r2SCAN+U predicts that CsFe₂F₆ in #12 has a log moment slope with log volume of 0.03 and a hydrostatic bulk modulus of 52.9 GPa. r2SCAN gives La₂Ir₄BiSb₃ in #115 a log moment slope with log volume of 4.44 and a hydrostatic bulk modulus of 131 GPa. r2SCAN+U gives Mn₃O₄F₂ in #2 a log moment slope with log volume of 0.34 and a hydrostatic bulk modulus of 173 GPa. r2SCAN gives Ca₃La₂Pd₂ in #12 a log moment slope with log volume of 0.24 and a hydrostatic bulk modulus of 29.1 GPa. r2SCAN+U gives V6O13 in C2/m a log moment slope with log volume of 0.21 and a hydrostatic bulk modulus of 175 GPa. r2SCAN+U predicts that CaMn₃Ga₄O₁₂ in #204 has a log moment slope with log volume of 0.44 and a hydrostatic bulk modulus of 205 GPa. r2SCAN gives VFe₆Al₅ in #12 a log moment slope with log volume of 3.41 and a hydrostatic bulk modulus of 109 GPa. r2SCAN+rVV10 gives Y2N in P-3m1 a log moment slope with log volume of 0.43 and a hydrostatic bulk modulus of 83.1 GPa. r2SCAN gives Y₂Fe₃ in #64 a log moment slope with log volume of 0.92 and a hydrostatic bulk modulus of 73.8 GPa. r2SCAN predicts that TiV₄S₈ in #194 has a log moment slope with log volume of 12.0 and a hydrostatic bulk modulus of 68.8 GPa. r2SCAN predicts that Zr₅Mn₄Fe in #123 has a log moment slope with log volume of 1.01 and a hydrostatic bulk modulus of 80.8 GPa. r2SCAN gives Ta₂Fe₃Co in #166 a log moment slope with log volume of 1.55 and a hydrostatic bulk modulus of 203 GPa. r2SCAN gives CaLa₂Co₄Ga₂ in #12 a log moment slope with log volume of 1.12 and a hydrostatic bulk modulus of 72.1 GPa. r2SCAN gives RuIrO₄ in #65 a log moment slope with log volume of 3.80 and a hydrostatic bulk modulus of 279 GPa. r2SCAN predicts that MnRu₅Al₆ in #71 has a log moment slope with log volume of 0.77 and a hydrostatic bulk modulus of 194 GPa. r2SCAN gives Sc₈Sn in #139 a log moment slope with log volume of 1.01 and a hydrostatic bulk modulus of 61.3 GPa. r2SCAN gives Mn₄RhS₈ in #12 a log moment slope with log volume of 0.51 and a hydrostatic bulk modulus of 56.4 GPa. r2SCAN gives Ba3Sr2Mg2 in R-3m a log moment slope with log volume of 0.57 and a hydrostatic bulk modulus of 13.0 GPa. r2SCAN gives ZrMn₆Sn₆ in #191 a log moment slope with log volume of 0.84 and a hydrostatic bulk modulus of 67.8 GPa. r2SCAN predicts that Zr₂MnSi₂ in #12 has a log moment slope with log volume of 1.49 and a hydrostatic bulk modulus of 133 GPa. r2SCAN predicts that Sc₈PdAg₂ in #12 has a log moment slope with log volume of 0.30 and a hydrostatic bulk modulus of 73.8 GPa. r2SCAN predicts that CoNi₄Cu in #123 has a log moment slope with log volume of 0.81 and a hydrostatic bulk modulus of 210 GPa. r2SCAN predicts that MgMnPt₄Al₂ in #166 has a log moment slope with log volume of 0.27 and a hydrostatic bulk modulus of 178 GPa. r2SCAN predicts that HfTiMnCo in #99 has a log moment slope with log volume of 2.92 and a hydrostatic bulk modulus of 167 GPa.